When the reaction N2H4(g) → NH2* + NH2* (dissociative adsorption; NH2 goes to the Al atom and NH2 to the N atom) at two top atoms that face each other across a trough (bare Al and bare N) on bare AlN (10-10) surface (1.23 nm² cell) is calculated with r²SCAN+rVV10, the surface-normal dipole of the simulation cell at the TS minus that of the surface before reaction (positive outwards) is 0.51 e Å and the Δμz (outward), adsorbed-product state minus pre-step surface is 0.49 e Å.
When a three-coordinate Ge site (all three neighbors Si) close to the interface in SiO2-covered unstrained Si0.75Ge0.25(001) (0.5 Å into the Si0.75Ge0.25 from interface 2, total charge 0, reaction: Ge• + HCl → Ge-Cl + H) is calculated with HISS (remark: one path at one site in one model; the released atom ends up bonded, not free; not checked against measurements), the EIS − E(DB⁰) − E(HCl, gas) is 0.15 eV, the ΔETS vs. DB⁰ + HCl(g) is 1.18 eV and the FS energy referenced to the separated reactants, neutral dangling bond and gas-phase HCl is 0.27 eV.